DFT (r2SCAN) gives orthorhombic Na2BO2(OH) [Pnma] a stiffness matrix element C11 of 149 GPa, a stiffness matrix element C12 of 22.4 GPa, a stiffness matrix element C13 of 26.4 GPa, a stiffness matrix element C22 of 74.5 GPa, a stiffness matrix element C23 of 24.3 GPa and a stiffness matrix element C33 of 124 GPa.
r2SCAN shifted to the HSE06 gap predicts that triclinic RbTlGeO2S [P-1] has a refractive index n for 589 nm light polarised almost normal to the a–b plane of 2.07, an index of refraction at 41° to the b-axis for a wavelength of 589 nm of 2.15 and a refractive index n at 15° from [100] (λ = 589 nm) of 2.18.
r2SCAN+rVV10 predicts that monoclinic C13H11ClN2O2 [P2_1] has a per-atom electron population of the occupied C(2p) states of 2.7, a mean energy of the filled carbon 2p states measured from the valence band edge of -5.08 eV, a per-atom electron population of the occupied H(1s) states of 0.7, a mean energy of the filled hydrogen 1s states measured from the valence band edge of -5.40 eV, a per-atom electron population of the occupied O(2p) states of 4.3 and a mean energy of the filled oxygen 2p states measured from the valence band edge of -4.13 eV.
r2SCAN+U+rVV10 predicts that CsAg2MoBr8 [P-1] has a per-atom electron population of the occupied Br(4p) states of 5.4 and a mean energy of the filled bromine 4p states measured from the valence band edge of -2.13 eV.
DFT (r2SCAN) gives triclinic Ag3Zn2Al3 [P-1] a volume-normalized absorption cross section of a small nanosphere in water (400–700 nm) of 11 μm²/μm³ and a volume-normalized absorption cross section of a small nanosphere in water (700–1350 nm) of 2.0 μm²/μm³.
r2SCAN + spin-orbit coupling gives Bi2GaS4Cl [C2/m] a spin splitting of the valence band of 0.00 meV, a spin-splitting parameter α of the valence band of 0.00 eV Å, a CB spin splitting of 0.00 meV and a spin-splitting strength α in the conduction band of 0.00 eV Å.
DFT (r2SCAN) predicts that rhombohedral ZrZnPN [R-3m] has a zirconium electric field gradient (Vzz) of 1.21 ×10²¹ V/m², an electric field gradient asymmetry η at the zirconium nucleus of 0.00, an abs(CQ) for Zr of 5.13 MHz, a maximum zirconium nuclear quadrupole resonance (NQR) frequency of 1.54 MHz, a zinc electric field gradient (Vzz) of 4.15 ×10²¹ V/m² and an electric field gradient asymmetry η at the zinc nucleus of 0.00.
r2SCAN+rVV10 predicts that K4AgBr6 [P4/mnc] has a potassium electric field gradient (Vzz) of -1.27 ×10²¹ V/m², an electric field gradient asymmetry η at the potassium nucleus of 0.39, an abs(CQ) for K of 1.86 MHz, a maximum potassium nuclear quadrupole resonance (NQR) frequency of 0.952 MHz, a silver electric field gradient (Vzz) of 5.41 ×10²¹ V/m² and an electric field gradient asymmetry η at the silver nucleus of 0.00.